Relaxed structures from a DFT study of amorphous Ru48Al12O40; melt-quenched

They can include metastable forms, forms that only their symmetry keeps from distorting, and reference structures, such as a clean host or a free molecule. Many lattices were held, and may come from another functional. Learned potentials proposed many of the starting structures, and made any amorphous part.

A cell of the glass (17 Al, 56 O and 67 Ru atoms), relaxed in PBEsol with its volume free:
140
Lattice="11.9054 0 0 0 11.9054 0 0 0 11.9054" pbc="T T T"
O 0.017 1.657 0.014
Ru 1.346 6.138 0.092
Ru 1.602 0.574 0.245
O 0.184 4.526 0.157
O 2.986 4.53 0.202
Ru 7.69 8.963 0.151
Ru 6.452 11.526 0.188
Ru 4.25 0.883 0.35
Ru 11.873 10.327 0.384
Ru 9.398 11.323 0.537
Ru 9.183 6.795 0.588
O 7.178 4.584 0.709
Ru 11.598 7.849 0.72
Ru 2.245 8.674 0.714
O 8.001 2.312 0.966
Ru 4.066 10.489 1.444
O 9.733 4.973 1.471
Ru 11.487 0.706 1.745
Ru 5.848 5.807 1.668
Ru 5.426 8.368 1.663
Al 8.428 3.848 1.796
Ru 9.501 9.129 1.791
Ru 11.663 5.024 2.032
Ru 7.964 0.724 2.121
Ru 2.26 4.335 2.073
Ru 3.449 6.672 2.185
Ru 1.61 10.892 2.234
Ru 7.263 10.178 2.44
Ru 2.359 1.368 2.452
O 5.363 4.114 2.458
Ru 7.621 7.572 2.519
O 10.516 2.359 2.559
Ru 4.349 2.491 2.746
Ru 5.51 0.186 2.785
Ru 1.061 7.133 2.851
Ru 11.702 9.334 2.893
Ru 0.481 2.85 3.005
Ru 10.339 7.076 2.965
Ru 2.988 8.95 3.241
Ru 9.762 11.36 3.191
O 8.224 3.57 3.499
O 8.618 6.339 3.663
Ru 4.002 4.807 3.798
O 10.842 5.196 3.903
Ru 5.322 6.979 3.897
Ru 3.342 11.35 3.975
O 6.39 1.529 4.082
Ru 9.363 1.843 4.068
Ru 5.485 9.723 4.086
Ru 0.749 0.604 4.257
Ru 9.553 9.171 4.323
Al 9.065 4.783 4.501
O 10.705 0.539 4.561
Ru 0.84 5.276 4.633
Ru 7.282 11.719 4.552
Ru 2.47 2.653 4.687
O 5.711 5.232 4.874
O 6.518 8.168 4.944
Ru 1.158 10.071 4.945
Ru 4.689 1.295 4.984
O 2.75 5.464 5.114
Ru 2.263 7.343 5.082
Ru 11.66 7.871 5.055
O 9.762 3.383 5.398
O 8.321 10.219 5.5
O 8.329 1.095 5.695
O 1.089 3.574 5.777
O 4.209 7.552 5.843
Ru 3.405 9.553 5.921
O 4.083 2.975 5.954
O 8.28 5.457 6.074
O 9.894 8.234 6.23
O 5.407 9.921 6.151
Ru 2.426 0.129 6.289
O 0.513 11.515 6.273
Al 6.579 4.884 6.384
O 4.22 0.715 6.881
O 10.697 5.666 6.916
Ru 5.875 7.963 6.871
Al 10.002 4.026 6.985
Ru 0.684 6.442 7.002
Ru 1.263 8.728 7.037
Al 9.226 6.736 7.052
Al 8.707 0.196 7.154
Al 8.829 9.546 7.198
O 6.311 3.381 7.307
O 10.03 10.927 7.309
Ru 5.733 11.493 7.327
O 5.918 6.092 7.455
O 7.803 7.996 7.465
O 1.889 1.683 7.558
Al 4.757 2.434 7.598
Al 1.029 3.269 7.615
O 11.193 2.984 7.691
Ru 3.447 7.685 7.796
O 7.572 10.866 7.881
Al 11.639 11.247 7.912
O 1.573 4.971 8.056
O 8.73 4.026 8.227
O 8.863 1.455 8.359
Ru 2.781 10.121 8.411
O 6.026 1.262 8.537
Al 7.449 2.595 8.497
O 0.586 9.828 8.611
Ru 5.176 9.373 8.814
Al 10.497 1.923 8.928
O 9.499 6.864 8.86
O 11.626 0.636 9.018
O 3.79 2.784 9.044
O 0.537 7.024 9.072
Ru 5.431 6.813 9.234
O 9.002 9.406 9.227
Al 2.322 1.682 9.307
O 2.9 11.88 9.414
Ru 7.879 7.818 9.549
O 1.105 2.989 9.628
Ru 2.258 6.069 9.567
O 7.137 5.99 9.939
Ru 5.084 11.669 9.88
Al 8.909 4.314 9.967
O 4.129 5.204 9.997
Ru 7.273 10.366 9.979
O 7.486 3.218 10.188
Ru 3.4 8.277 10.227
O 10.268 3.095 10.265
Ru 10.959 6.814 10.297
Ru 0.887 8.612 10.394
Al 3.783 3.499 10.725
O 10.624 11.003 10.916
Al 11.887 3.167 10.978
O 9.598 5.573 10.983
Ru 10.015 9.108 10.983
O 8.083 0.088 11.082
Ru 2.941 10.696 11.087
O 2.805 1.886 11.16
Ru 5.3 9.42 11.324
Ru 6.43 7.011 11.525
O 5.111 2.744 11.649
Ru 3.917 6.371 11.706
Al 6.798 3.04 11.771

A cell of the glass (17 Al, 56 O and 67 Ru atoms), relaxed in PBEsol with its volume free:
140
Lattice="11.9258 0 0 0 11.9258 0 0 0 11.9258" pbc="T T T"
Ru 10.509 3.262 0.107
Ru 10.945 7.023 0.135
O 8.588 3.664 0.242
Ru 1.374 11.655 0.205
Ru 10.651 11.687 0.162
Ru 8.134 10.918 0.529
O 7.734 0.953 0.611
Ru 5.504 8.36 0.684
O 10.612 1.547 0.915
Ru 3.953 6.178 0.932
Ru 1.498 7.229 0.884
Ru 10.011 9.264 0.91
Ru 2.595 9.686 0.892
O 5.462 1.832 0.956
Al 7.117 4.39 1.032
Al 3.748 1.585 1.318
O 5.459 5.004 1.632
O 6.585 10.687 1.8
O 2.568 2.776 1.933
O 10.788 3.927 1.91
Ru 2.326 4.724 1.873
O 7.744 5.86 1.934
O 4.285 9.428 1.875
Ru 0.255 10.263 1.863
Ru 9.216 7.106 2.013
Al 7.094 1.545 2.157
Ru 11.912 5.513 2.239
Ru 7.853 9.195 2.275
O 3.714 0.173 2.407
Ru 11.731 0.776 2.382
O 7.289 3.268 2.52
Ru 11.62 7.94 2.599
O 6.237 8.028 2.694
Ru 9.681 11.025 2.745
Al 5.223 11.236 2.749
Al 6.095 6.222 2.776
O 4.149 6.807 2.92
O 8.635 0.742 2.962
Ru 1.902 11.537 3.136
O 5.984 0.857 3.355
Ru 11.544 3.139 3.469
Ru 2.116 6.709 3.543
Al 4.62 8.525 3.557
Ru 1.768 2.183 3.741
Ru 9.62 8.74 4.011
Al 7.48 3.97 4.139
O 5.08 10.184 4.139
Ru 9.911 1.388 4.235
Ru 10.236 6.359 4.17
O 3.689 2.573 4.283
Ru 2.885 4.418 4.31
O 9.112 4.784 4.348
O 6.553 5.518 4.301
Ru 11.788 10.012 4.313
O 2.872 8.502 4.352
Al 5.221 1.757 4.657
Ru 0.419 5.064 4.91
O 2.762 11.26 4.95
Ru 0.141 0.513 5.08
O 8.492 2.515 5.099
O 6.164 3.149 5.118
O 5.193 7.729 5.148
O 7.731 10.703 5.111
Ru 0.349 7.566 5.155
Ru 9.741 10.954 5.431
Ru 10.215 3.525 5.482
Al 4.418 10.984 5.565
O 1.572 1.688 5.665
O 4.193 5.189 5.744
Al 5.881 6.203 5.808
Ru 1.915 9.619 5.799
O 5.305 0.527 5.909
Ru 7.922 8.987 6.016
Ru 3.597 8.033 6.237
Ru 2.407 5.903 6.276
O 7.536 7.171 6.261
Ru 0.431 3.031 6.589
Ru 10.276 8.698 6.645
Ru 8.849 1.288 6.705
Al 6.241 3.459 6.823
Ru 10.818 6.289 6.794
Ru 6.986 11.221 6.825
O 9.539 4.738 6.948
O 5.182 10.051 6.859
O 6.545 5.135 7.116
Ru 11.839 10.581 7.101
O 2.198 4.105 7.331
Ru 0.913 7.835 7.502
O 1.826 10.588 7.531
Ru 11.018 0.941 7.566
O 7.387 2.372 7.604
Ru 8.28 6.075 7.741
O 4.794 7.483 7.68
O 4.958 2.741 7.789
Ru 9.369 10.942 8.04
Ru 0.79 5.367 8.215
Al 3.468 3.397 8.407
O 6.156 11.9 8.432
O 0.022 2.39 8.501
Ru 10.339 3.634 8.453
Ru 4.444 9.288 8.5
Ru 3.024 7.192 8.639
Ru 8.651 8.482 8.616
Al 6.149 1.709 8.781
O 7.175 7.237 8.832
Ru 11.169 8.751 9.108
O 2.617 2.09 9.204
O 8.806 4.761 9.235
Ru 1.916 9.449 9.277
Ru 7.023 10.459 9.381
O 3.497 11.019 9.439
Ru 10.408 6.163 9.475
O 4.115 4.488 9.635
Ru 11.48 11.233 9.646
O 1.287 4.269 9.828
Ru 9.251 0.675 9.861
Al 1.043 2.386 10.038
Al 3.406 0.768 10.074
O 7.43 1.917 10.129
Ru 0.908 7.161 10.126
O 5.025 1.452 10.171
O 9.926 2.651 10.155
Ru 5.996 8.119 10.167
O 0.988 0.559 10.325
Ru 9.35 10.114 10.446
Al 8.104 3.572 10.467
Ru 2.787 5.451 10.662
Ru 5.209 5.73 10.732
Ru 4.678 10.04 10.835
O 6.566 4.342 11.118
Ru 3.402 7.878 11.085
O 6.366 11.239 11.18
O 10.553 5.225 11.252
Al 6.293 1.163 11.428
Ru 0.334 9.312 11.455
O 0.524 2.942 11.684
Ru 0.669 4.989 11.727
O 6.569 6.91 11.657
Ru 8.034 8.341 11.748
O 2.979 0.935 11.793

A cell of the glass (17 Al, 56 O and 67 Ru atoms), relaxed in PBEsol with its volume free:
140
Lattice="12.065 0 0 0 12.065 0 0 0 12.065" pbc="T T T"
O 8.737 0.552 0.206
O 7.331 3.177 0.21
O 6.713 8.072 0.207
Ru 4.155 5.831 0.257
Ru 11.133 8.638 0.297
O 4.331 3.78 0.528
O 4.42 10.479 0.46
O 5.41 1.364 0.85
Ru 9.326 6.114 0.839
Ru 11.818 11.102 0.761
Ru 9.978 3.096 0.901
Ru 2.407 7.65 0.893
Ru 0.142 1.535 1.234
Ru 6.574 6.322 1.198
Ru 0.086 6.522 1.201
Ru 0.221 3.987 1.326
O 8.361 10.208 1.276
Ru 2.116 11.962 1.443
Ru 2.51 2.951 1.473
Ru 8.229 8.251 1.54
Ru 9.957 0.61 1.886
Ru 3.101 9.899 1.882
Ru 7.632 3.978 2.008
Ru 2.235 5.426 2.071
Ru 0.547 9.155 2.21
Ru 4.882 4.469 2.355
Ru 9.995 10.087 2.392
O 4.755 8.912 2.475
Ru 5.853 1.948 2.623
Ru 4.231 7.023 2.674
Ru 10.561 5.068 2.8
Ru 10.602 7.638 2.75
O 5.297 0.137 3.185
Ru 8.202 6.262 3.171
Ru 6.427 8.179 3.249
Ru 10.828 2.571 3.323
Ru 1.492 1.298 3.414
Ru 8.276 1.775 3.381
Ru 11.909 11.423 3.464
Ru 3.432 11.793 3.609
Ru 1.26 3.746 3.717
Ru 2.172 7.968 3.729
Ru 3.737 2.699 3.764
O 7.734 12.037 3.846
Ru 0.443 6.292 4.045
Ru 8.753 8.805 4.166
Ru 8.817 4.053 4.307
Ru 3.405 5.184 4.322
Ru 5.828 6.071 4.309
Ru 9.541 11.625 4.309
Ru 6.371 3.742 4.373
O 6.945 9.645 4.406
O 1.614 11.672 4.449
Al 6.141 11.244 4.487
Ru 11.487 8.825 4.687
O 4.481 10.587 4.939
Ru 10.028 6.652 5.027
Ru 11.299 4.244 5.242
O 3.952 1.445 5.331
O 2.467 8.787 5.32
O 11.048 10.761 5.354
Ru 12.059 1.785 5.534
Ru 9.658 2.116 5.557
Ru 2.232 2.421 5.777
Ru 7.785 5.891 5.84
O 6.421 0.043 6.016
O 8.71 7.829 6.029
O 6.258 2.979 6.063
O 3.249 5.699 6.141
Ru 1.622 4.745 6.2
O 5.96 6.678 6.174
Al 3.613 9.767 6.247
O 9.147 0.372 6.335
Al 5.436 1.474 6.353
O 11.881 8.237 6.481
Ru 11.901 6.416 6.789
O 11.765 0.661 7.087
Ru 9.805 5.051 7.121
Al 10.53 11.343 7.052
Al 7.683 11.723 7.247
O 8.934 10.351 7.309
O 9.666 2.92 7.422
O 4.409 8.756 7.518
O 2.355 1.871 7.612
O 7.871 5.125 7.643
Al 8.763 8.629 7.608
O 3.134 10.833 7.587
Ru 11.693 3.353 7.678
Al 5.671 7.55 7.726
O 4.742 1.201 7.923
O 7.418 1.175 8.28
O 7.165 8.373 8.262
Al 3.216 0.355 8.367
O 6.501 11.006 8.429
O 11.128 10.998 8.689
Al 8.737 2.18 8.787
Ru 0.857 5.307 8.823
O 2.604 6.192 8.818
O 10.015 8.265 8.783
O 5.537 6.227 8.917
Al 3.951 9.857 9.03
Al 5.868 0.493 9.094
Ru 1.609 2.882 9.119
Ru 10.414 6.334 9.12
Ru 11.866 0.905 9.183
Ru 7.021 4.968 9.33
O 1.729 0.39 9.376
O 11.171 4.475 9.428
O 9.902 1.129 9.54
Al 6.904 9.71 9.531
O 8.266 3.498 9.79
Ru 4.086 5.215 9.796
Al 10.361 9.813 9.764
O 4.258 11.56 9.766
O 8.605 5.959 9.953
O 5.307 9.035 9.974
O 2.62 9.16 10.076
O 8.56 10.003 10.133
O 2.897 3.753 10.286
O 5.604 4.079 10.343
O 11.89 8.967 10.433
Ru 2.846 7.203 10.452
O 5.681 1.341 10.6
Ru 0.412 7.09 10.799
Ru 0.059 2.751 11.07
Ru 1.211 0.377 11.236
O 6.522 10.807 11.319
Ru 10.558 0.859 11.449
Ru 8.373 4.614 11.44
Ru 11.07 5.046 11.376
O 10.361 10.81 11.408
Ru 1.684 4.819 11.482
Al 4.883 12.041 11.633
Al 5.674 2.74 11.687
Ru 1.374 9.557 11.707
Al 8.322 10.934 11.696
Al 5.419 9.218 11.768
O 4.123 7.809 11.904
O 9.394 7.837 11.934
O 3.077 0.663 12.032
